- MoN2Zr [No. 156]: PET-OMat-S (machine-learned potential) lowest Γ-point phonon frequency excluding acoustic modes (imaginary reported as negative) 73.76 cm⁻¹
- Cu3Au-type HfRh3, pressure: 20 GPa: PBEsol (remark: without LO-TO splitting) highest optical phonon frequency at Γ 251 cm⁻¹
- Al2CS [No. 156]: PBE theoretical direct gap E_g,dir 2.172 eV
- GeMoTe3, 2D form: r²SCAN largest atomic spin magnetic moment 2.574 Bohr magnetons
- hexagonal CdS, [0001]–[1-100] shear strain: +6.75%: PBE lowest Γ-point phonon frequency excluding acoustic modes (imaginary reported as negative) 42.93 cm⁻¹
- O9Pb3Ti2Zr [No. 25], ε_biax = +2% in the (010) plane: LDA V/N 13.2 A^3/atom
- TiTaO4 [Cmmm], on the lattice of TiVO4: RPBE theoretical band gap 0.00 eV
- tetragonal SrZrO3 [I4/mcm]: vdW-DF-C09 E_form -3.64 eV/atom [observed: SrZrO3 (Pnma): formation enthalpy = -1767.3 kJ/mol, or -3.6634 eV/atom (298 K)]
- MgO3Sn [No. 155]: PBEsol V/N 11.3 A^3/atom
- Ba2IrO6Sr [No. 225]: SevenNet-0 (machine-learned potential) (remark: not the ground state) E_form -2.09 eV/atom
- AgF4P [No. 65]: PET-MAD-S 1.6 (machine-learned potential) V/N 14.9 A^3/atom
- chalcopyrite AgInSe2 [No. 122], pressure: 6 GPa: PBEsol lattice constant a 5.904 Å, lattice constant c 11.46 Å, theoretical density 6.331 g/cm³, ⟨d_NN⟩ 2.527 Å, shortest Ag–neighbor distance in the first coordination shell 2.522 Å, maximum first-shell Ag–neighbour separation r_max 2.522 Å [observed: AgInSe2 (chalcopyrite, I-42d) at ambient pressure: a = 6.091, c = 11.712 Å, density = 5.81 g/cm³ (X-ray)]